1. La4RhGe3 [Pmm2]: DFT-r2SCAN 5d-projected electron count per La site in the occupied bands 2.1, occupied La 5d band center relative to the Fermi level -1.94 eV, 4f-projected electron count per La site in the occupied bands 0.2, occupied La 4f band center relative to the Fermi level -1.61 eV, 4d-projected electron count per Rh site in the occupied bands 8.3, occupied Rh 4d band center relative to the Fermi level -2.59 eV
2. platinum antimonide (PtSb) [P2₁/m, #11]: DFT-r2SCAN 5d-projected electron count per Pt site in the occupied bands 9.0, occupied Pt 5d band center relative to the Fermi level -3.81 eV, 5s-projected electron count per Sb site in the occupied bands 1.7, occupied Sb 5s band center relative to the Fermi level -9.81 eV, 5p-projected electron count per Sb site in the occupied bands 3.2, occupied Sb 5p band center relative to the Fermi level -4.35 eV
3. CeZrN2Te [P21/m]: DFT-r2SCAN 5d-projected electron count per Ce site in the occupied bands 1.7, occupied Ce 5d band center relative to the valence band maximum -3.41 eV, 4f-projected electron count per Ce site in the occupied bands 1.0, occupied Ce 4f band center relative to the valence band maximum -1.88 eV, 4d-projected electron count per Zr site in the occupied bands 2.1, occupied Zr 4d band center relative to the valence band maximum -3.50 eV
4. CaF2 [P-62m]: DFT-r2SCAN 2p-projected electron count per F site in the occupied bands 5.8, occupied F 2p band center relative to the valence band maximum -1.13 eV